{"compound": "alpha-cristobalite SiO2 (101) surface carrying 4.9 × 10¹⁴ single silanols/cm²", "system": "band of the O-H stretch of OH bonded to Si (one mode per cell) at the reacting site after the step O-H* + SiMe3(OEt) → O-SiMe2(OEt)* + CH4, 1.6 nm² cell", "method": "DFT (PBEsol)", "remark": "such values missed their lab check in r2SCAN+rVV10; the product may have lower forms", "wave number (harmonic) [cm⁻¹]": 3616}
{"compound": "pristine Mo(110)", "system": "band of the symmetric Mo-Si stretch of SiH bonded to three Mo (one mode per cell) at the reacting site after the step SiH4 → SiH3* + H*, 1.1 nm² cell", "method": "r2SCAN+rVV10", "remark": "not checked against measurements; the product may have lower forms", "IR intensity per cell from the dynamic dipole normal to the surface [km/mol]": 2.5}
{"compound": "a Si vacancy with added H near the interface of Si3N4 on Si(001)", "system": "3.8 Å into the Si from interface 1", "method": "hybrid DFT (HSE06)", "remark": "one site in one model; this method missed its lab check", "isotropic 29Si hyperfine parameter at the most spin-polarized atom in charge state -2 [MHz]": -412.5}
{"compound": "hydroxyl-covered monoclinic ZrO2(-111) with a bridging OH density of 4.5 × 10¹⁴ cm⁻²", "system": "surface Zr atom (bonded to 6 O, and to O of the adsorbate; 1.6 Å below the adsorbate-free surface's top heavy atom; one of 2 alike) beside intact adsorbed Si(OEt)4, coverage 0.75 per nm²", "method": "HSE06 ΔSCF on r2SCAN+rVV10 geometries", "remark": "its lab check passed, but had no case like this; a bond of the surface opens; less sure for a transition metal in a compound", "Zr 3d5/2 core-level shift with respect to the substrate line [eV]": 0.13}
{"compound": "CuAu-ordered AlGaAs2", "space_group": "P-4m2", "system": "I replacing As, an ordered alloy", "method": "r2SCAN with HSE06 band edges", "remark": "such peaks were too low in GaN", "PL peak position for radiative hole capture by the 0 charge state [eV]": 0.95}
{"compound": "clean m-HfO2(-111)", "system": "W atom (in Cl5W; bonded to 5 Cl, and to O of the surface) of reacted WCl6 (split into Cl5W (on Hf and O) and Cl (on Hf)), coverage 0.76 per nm²", "method": "HSE06 ΔSCF on r2SCAN+rVV10 geometries", "remark": "its lab check passed, but had no case like this; its calibration, in a metal, may not carry over; other products may be lower; less sure, as electrons probably drifted into a level that the hole pulls down; less sure for a transition metal in a compound", "W 4f7/2 BE (vs. E_vac of the adsorbate-free surface, one-point calibration to experiment) [eV]": 41.57}
{"compound": "amorphous indium gallium zinc oxide with an atomic ratio of In:Ga:Zn = 2:3:1", "system": "O atom (of a hydroxyl; neighbours In at 2.19 Å (which has 6 O), In at 2.20 Å (6 O), In at 2.32 Å (5 O); H at 1.005 Å; 1.01 Å from the defect) at interstitial H (charge +1; as a hydroxyl; nearest metals Ga at 2.6 Å, Zn at 2.6 Å, In at 2.7 Å, In at 2.7 Å and In at 2.7 Å)", "method": "LAK with a full core hole on r2SCAN geometries", "remark": "such values missed their lab check; a learned potential made the glass; the structure isn't a minimum in HSE06; includes a lasting rearrangement of the glass", "change in oxygen K-edge X-ray absorption onset energy from that of the same atom without the defect [eV]": 1.89, "shift in the center of gravity of the O K-edge absorption relative to the same atom without the defect [eV]": 0.91}
{"compound": "the reaction CH3CC* → CH2CC* + H* on Si-terminated Mo5Si3(110)", "method": "rev-vdW-DF2", "remark": "the barrier may be too low, as DFT didn't follow the whole path", "d(C–H) at the transition state for the bond being cleaved [Å]": 1.62, "absolute value of the transition-state imaginary frequency, frozen slab [cm⁻¹]": 556, "net QTAIM charge on the adsorbate in the transition state [e]": -1.67, "ZPE correction to Ea,fwd [eV]": -0.12}
{"compound": "Au on Si's site with added H near the interface of SiO2 on Si0.75Ge0.25(001) strained to Si", "system": "3.6 Å into the Si0.75Ge0.25 from interface 1", "method": "hybrid DFT (HSE06)", "remark": "one site in one model", "M_tot (spin) for charge state 0 [Bohr magnetons]": 0.00}
{"compound": "β-Si3N4(0001) with 6.0 OH and 6.0 NH per nm²", "system": "band of the antisymmetric deformation of CH3 bonded to Si (6 modes per cell) at the reacting site after the step O-H* + SiMe3(NMe2) → O-SiMe3* + HNMe2, 1.5 nm² cell", "method": "r2SCAN+rVV10", "remark": "such values missed their lab check in r2SCAN+rVV10; the product may have lower forms", "harmonic vibrational frequency (intensity-weighted average) [cm⁻¹]": 1455, "harmonic band position after H → D exchange [cm⁻¹]": 1050}
{"compound": "Hf monomer on the bare TiN(111) surface with Ti termination", "method": "RPBE", "remark": "the same calculation in r2SCAN+rVV10 missed its lab check on metal adatoms; the program warned about an electronic state; the slab's magnetism may be an artefact", "adsorption energy referenced to the isolated gas-phase atom (negative if bound) [eV]": -4.790}
{"compound": "amorphous indium gallium zinc oxide with an atomic ratio of In:Ga:Zn = 1:4:1", "system": "H atom (neighbours In at 1.77 Å (which has 4 O); nearest O at 2.40 and 2.43 Å; H at 2.25 Å) at an O vacancy holding two H (charge 0; as two H on metals; the missing O was bonded to 1 In, 1 Ga and 1 Zn; nearest metals Ga at 1.7 Å, Zn at 2.1 Å, In at 2.3 Å, Ga at 3.3 Å and Ga at 3.7 Å)", "method": "HSE06 on r2SCAN geometries", "remark": "such values missed their lab check, which had only other elements; a learned potential made the glass", "quadrupolar coupling C_Q(²H) [MHz]": 0.053, "asymmetry parameter of the nuclear quadrupole interaction": 0.20}
{"compound": "Hf0.5Zr0.5O2 on SiO2 (both amorphous)", "system": "O atom (bonded to 1 Si at 1.60 Å and 1 Hf at 2.00 Å with an angle of 101°; 2.3 Å from the defect's centre; 1.4 Å into the amorphous SiO2 from the interface) at interstitial H (charge -1; 2.5 Å into the amorphous SiO2 from the interface) in a stack", "method": "HSE06 ΔSCF", "remark": "atoms' shifts narrowly missed their lab check; one small model of the interface; includes this model's interface dipole", "O 1s BE shift (reference: mean peak position inside the amorphous Hf0.5Zr0.5O2, defect absent) [eV]": -0.15}
{"compound": "rhombohedral LAO", "space_group": "R-3c", "system": "Mn replacing Al, net spin 3 μB at charge +1 and 4 μB at charge 0", "method": "DFT (r2SCAN)", "remark": "a lower electronic state was found; such values missed their lab check", "E_rel (q = +1, from the q = 0 geometry) [eV]": 1.22, "Huang–Rhys factor S for relaxation in charge state +1 from the geometry of charge state 0": 28, "1D effective phonon energy ħΩ, charge +1, +1/0 CCD [meV]": 37, "E_rel (q = 0, from the q = +1 geometry) [eV]": 1.30, "Huang–Rhys factor S for relaxation in charge state 0 from the geometry of charge state +1": 31, "1D effective phonon energy ħΩ, charge 0, +1/0 CCD [meV]": 37}
{"compound": "amorphous indium gallium zinc oxide with an atomic ratio of In:Ga:Zn = 4:1:1", "system": "In atom (with a share of the trapped electrons; neighbours O at 2.20, 2.21, 2.23 and 2.34 Å; nearest metal Ga at 2.82 Å; 4.95 Å from the defect) at an O vacancy holding one H (charge -1; as H on metal; the missing O was bonded to 2 In, 1 Ga and 1 Zn; nearest metals Zn at 2.0 Å, In at 2.2 Å, In at 2.3 Å, Ga at 2.5 Å and Ga at 3.3 Å)", "method": "r2SCAN ΔSCF", "remark": "not checked against measurements; a learned potential made the glass; it may ionize in a larger cell; metals trap two of the electrons, and in HSE06 such forms are almost never as stable as charge +1; without the cell's charged background, about 0.2 eV higher per unit of positive charge", "In 3d core-level binding energy shift relative to the In average in the defect-free film [eV]": -0.28}
{"compound": "one additional Ga atom in an amorphous SiOₓ network with x = 1.75", "system": "charge +3, Fermi level at mid-gap, mean over cells' lowest sites", "method": "r2SCAN+rVV10 on r2SCAN geometries", "remark": "not checked against measurements; the glass is a bond-switching model", "heat of solution relative to bulk Ga [eV]": 6.74, "E_sol (ref. free Ga atom) [eV]": 3.71}
{"compound": "argutite (germania)", "system": "Sc replacing Ge", "method": "DFT (r2SCAN)", "net atomic charge of Sc from Bader analysis, defect charge state -1 [e]": 2.13}
{"compound": "otherwise bare GaN(10-10)", "system": "reaction NH3(g) + CH3* → NH2* + CH4(g) (exchange with a surface group; the molecule's H atom bonds to the surface group's C atom, and the rest of the molecule stays on the surface) at a surface Ga atom, a neighbouring N bears H, 1.32 nm² cell", "method": "HSE06-D3(BJ)//r2SCAN+rVV10", "remark": "not checked against measurements; a higher saddle may lie on the way; the barrier may be largely the molecule's release from another site; the saddle covers only a later part of the step; the saddle covers only part of the step", "reverse activation energy from the adsorbed products [eV]": 0.59}
{"compound": "a single Au adatom at a close-packed step of V(110)", "method": "r2SCAN+rVV10", "remark": "this method missed its lab check on barriers", "activation energy for adatom hopping along the foot of the step [eV]": 0.292, "barrier for adatom descent by rolling over the step edge, from the upper-edge site [eV]": 0.846, "push-out barrier for step descent, from the upper edge [eV]": 0.271}
{"compound": "amorphous In-Zn oxide (In:Zn = 5:1)", "system": "In atom (bonded to 6 O at 2.12 to 2.32 Å), defect-free, quenched sample 5", "method": "DFT (r2SCAN)", "remark": "such values missed their lab check, which had only other elements; a learned potential made the glass", "indium-115 quadrupolar coupling C_Q [MHz]": -144, "asymmetry parameter of the nuclear quadrupole interaction": 0.81}
{"compound": "cubic nickel monoaluminide", "space_group": "Pm-3m", "system": "randomly distributed substitutional Pd on Ni sites, 25.0 per 100 lattice sites, or 50% of the Ni sites", "method": "DFT (PBEsol)", "shortest Ni–Ni distance [Å]": 2.84, "shortest Ni–Pd distance [Å]": 2.85, "shortest Ni–Al distance [Å]": 2.42, "shortest Pd–Pd distance [Å]": 2.87, "shortest Pd–Al distance [Å]": 2.51, "shortest Al–Al distance [Å]": 2.68}
{"compound": "amorphous Ga-Zn oxide (Ga:Zn = 2:1)", "system": "O atom (bonded to 3 Ga; 3.64 Å from the defect) at an O vacancy (charge +2; the missing O was bonded to 2 Ga and 2 Zn; nearest metals Ga at 2.1 Å, Ga at 2.3 Å, Zn at 2.4 Å, Zn at 2.7 Å and Ga at 3.6 Å)", "method": "HSE06 on r2SCAN geometries", "remark": "such values missed their lab check; a learned potential made the glass", "¹⁷O C_Q [MHz]": 6.85}
{"compound": "GaAs(110) fully covered with Ga–OH and As–H groups (one adsorbate per top-layer Ga or As)", "system": "band of the rock of CH3 bonded to Si (the highest in wavenumber of 3 such; 3 modes per cell) at the reacting site after the step O-H* + SiMe3(NMe2) → O-SiMe3* + HNMe2, 1.4 nm² cell", "method": "rev-vdW-DF2", "remark": "not checked against measurements; the product may have lower forms", "IR intensity per cell from the dynamic dipole normal to the surface [km/mol]": 5.8}
{"compound": "reaction Al(CH3CH(CH2)CH3)3Cl* → Al(CH3CH(CH2)CH3)2Cl* + CH3CH(CH2)CH3* on Al/Cu-terminated θ-CuAl2(101)", "method": "optB88-vdW//rev-vdW-DF2", "remark": "the same calculation in rev-vdW-DF2 missed its lab check", "forward barrier Ea,fwd, referenced to the adsorbed reactant [eV]": 0.29}
{"compound": "an extra La atom in amorphous TiB2", "system": "relaxed from the largest voids, mean over sites", "method": "RPBE on r2SCAN geometries", "remark": "the same calculation in r2SCAN missed its lab check; a learned potential made the glass; other atoms move most in some hops; single hops understate the barrier to diffusion", "energy barrier of the most facile single hop [eV]": 3.14, "transition-state solution energy for the easiest hop, relative to bulk lanthanum [eV]": 4.13}
{"compound": "amorphous indium gallium zinc oxide with an atomic ratio of In:Ga:Zn = 1:1:4", "system": "Zn atom (bonded to 5 O; 3.33 Å from the defect) at interstitial H (charge -1; as H on metal; nearest metals Zn at 1.6 Å, Zn at 1.7 Å, In at 2.9 Å, In at 2.9 Å and Zn at 3.0 Å)", "method": "DFT (r2SCAN)", "remark": "such values missed their lab check; a learned potential made the glass; usually not the lowest form at this charge", "C_Q (e²qQ/h) of ⁶⁷Zn [MHz]": -8.4, "asymmetry parameter of the nuclear quadrupole interaction": 0.28}
{"compound": "In2O3 (cubic, Ia-3) with a substitutional Te content of 9.5×10²⁰/cm³ (3.12% of In lattice sites)", "system": "periodic array of neutral dopants, site beside 6 O, at the undoped r2SCAN lattice, site symmetry 3, no spin-orbit coupling", "method": "TASK on r2SCAN geometries", "remark": "the same calculation in HSE06 missed its lab check; another form is close in energy, and other methods may prefer it", "Burstein–Moss shift ΔEBM (undoped host, rigid bands, same electron concentration) [eV]": 1.128, "electron optical mass (pristine host, rigid-band model, same carrier concentration) [mₑ]": 0.397, "unscreened plasma energy Ep for an equal density of conduction electrons in the frozen band structure of the undoped crystal [eV]": 1.82}
{"compound": "trigonal intermetallic Ni2Al3", "space_group": "P-3m1", "system": "Ge diffusing by the vacancy mechanism, starting from Ge on Ni's site and a vacancy of Ni, whose lowest pair has Ge moved to Al's site", "method": "optB86b-vdW on r2SCAN geometries", "remark": "not checked against measurements; the host rearranges differently round the pair and the lone vacancy", "solute–vacancy binding enthalpy at 0 K (positive when the pair is bound) [eV]": 0.26}
{"compound": "amorphous In-Zn oxide (In:Zn = 1:1)", "system": "Zn atom (bonded to 3 O and 1 H; to 4 O without the defect; 1.78 Å from the defect) at an O vacancy with one H 2.2 Å away (charge -1; as H on metal; the missing O was bonded to 2 In and 1 Zn; the metals nearest to the vacant site are In at 1.6 Å, In at 1.8 Å, Zn at 2.3 Å, In at 3.2 Å and In at 3.3 Å)", "method": "DFT (r2SCAN)", "remark": "not checked against measurements; a learned potential made the glass; the structure isn't a minimum in HSE06; it may ionize in a larger cell; metals trap two of the electrons, and in HSE06 such forms are almost never as stable as charge +1; without the cell's charged background, about 0.2 eV higher per unit of positive charge; with the core hole its sign may differ", "Zn 1s XPS binding energy shift (initial-state approximation) referenced to the mean of all Zn sites in the defect-free film [eV]": 0.01, "defect-induced initial-state shift in the Zn 1s binding energy of the same atom [eV]": 0.15}
{"compound": "gaseous Hf(OMe)3(OSiMe3)", "system": "name: trimethoxo(trimethylsiloxo)hafnium", "method": "r2SCAN-D4//ωB97X-D3(BJ)", "remark": "not checked against measurements", "vertical ionization energy [eV]": 8.46, "adiabatic ionization energy (AIE) [eV]": 8.53}
{"compound": "V_Ga near the Al2SiO5/GaN(0001) interface", "system": "1.5 Å into the GaN from interface 2, the N face, (000-1), of GaN against Al2SiO5, at a site bonded to 4 N, Fermi level at the VBM of GaN, against α-Ga", "method": "HISS", "remark": "one site in one model; a hybrid's energy for a metal is a doubtful reference; not checked against measurements", "formation energy (q = 0) [eV]": 7.19, "formation energy (q = -1) [eV]": 9.01, "formation energy (q = -2) [eV]": 11.49}
{"compound": "amorphous indium gallium zinc oxide with an atomic ratio of In:Ga:Zn = 10:1:1", "system": "In atom (bonded to 6 O at 2.14 to 2.31 Å) (the lower in coupling of 2 such), defect-free, quenched sample 7", "method": "HSE06 on r2SCAN geometries", "remark": "such values missed their lab check, which had only other elements; a learned potential made the glass", "indium-115 quadrupolar coupling C_Q [MHz]": 177}